formula  space group  case  theory  result
MgAu2F12  C2/c  -  DFT-HSE06  calculated direct gap E_g^dir 4.11 eV; bandgap calculated with spin–orbit coupling (SOC) 4.12 eV; calculated lowest direct energy gap with spin–orbit effects 4.12 eV
Pa2PuS6  #12  -  r²SCAN+rVV10  Pa spin moment magnitude (with SOC) 0.39 Bohr magnetons; Pu spin moment magnitude (with SOC) 4.50 Bohr magnetons; net μ_spin (SOC) 5.67 μB per formula unit
Rb3YPu2Te6  #12  -  r²SCAN+rVV10  E_form -1.5 eV atom⁻¹
HfZrSi  #69  -  DFT-r2SCAN  plasma frequency ω_p 3.45 eV; v_F,rms 4.55 ×10⁵ m/s; ρ_0λ product 20.2 ×10⁻¹⁶ Ω m²; ħω_p,min 2.74 eV; largest principal plasma frequency 4.53 eV; resistivity–mean free path product along the best axis 12.1 ×10⁻¹⁶ Ω m²
YSbS3  #11  -  r²SCAN+rVV10  electron band mass 0.80 mₑ
ZrNbNiP  #11  -  DFT-r2SCAN  interband imaginary permittivity ε″ at 0.5 eV 46; interband imaginary permittivity ε″ at 0.75 eV 33; interband imaginary permittivity ε″ at 1 eV 27; interband imaginary permittivity ε″ at 1.25 eV 21; interband imaginary permittivity ε″ at 1.5 eV 21; interband imaginary permittivity ε″ at 2 eV 17
Rb2TiCl5F  #107  -  r²SCAN+rVV10  closest Ti–F contact distance 1.82 Å; closest Ti–Cl contact distance 2.36 Å; closest Rb–Cl contact distance 3.43 Å
Sr2Ca4Sb3F2  #139  -  r²SCAN+rVV10  E_form -2.0 eV atom⁻¹
Zr12AgAl3  #123  -  DFT-r2SCAN  L* 80; CIELAB a* 0.00; colour coordinate b* 1; chroma C* 1
Y6GaSn2  P-62m  119Sn Mössbauer spectrum  DFT-r2SCAN  Sn Mössbauer isomer shift with respect to CaSnO3 or SnO2 1.75 mm/s; Sn Mössbauer ΔE_Q -0.45 mm/s; principal component of the electric field gradient at the tin site 5.47 ×10²¹ V/m²; electric field gradient asymmetry η at the tin nucleus 0.00
La2Fe5Si4  #69  -  DFT-r2SCAN  electronic DOS at the Fermi energy 0.29 per eV per atom
Ca4Cu4Si3  Cmcm  -  DFT-r2SCAN  worst-axis ρ_0λ 56.9 ×10⁻¹⁶ Ω m²
CrAsTe  #198  -  DFT-r2SCAN  Cr spin moment magnitude (with SOC) 3.00 Bohr magnetons; As spin moment magnitude (with SOC) 0.16 Bohr magnetons; net μ_spin (SOC) 3.00 μB per formula unit
Rb6AsP  #187  -  r²SCAN+rVV10  distance to the convex hull 2 meV/atom; E_coh 1.81 eV atom⁻¹; crystal density 3.17 g/cm3
TiRhPtAl  #119  -  DFT-r2SCAN  Ti 3d partial density of states at the Fermi level per eV per Ti atom 0.36; Rh 4d partial density of states at the Fermi level per eV per Rh atom 0.22; Pt 5d partial density of states at the Fermi level per eV per Pt atom 0.14; Al 3p partial density of states at the Fermi level per eV per Al atom 0.11
Mg6ZnIn2  #189  -  DFT-r2SCAN  optical reflectivity R at 450 nm 82 %; optical reflectivity R at 550 nm 80 %; optical reflectivity R at 633 nm 80 %; optical reflectivity R at 650 nm 80 %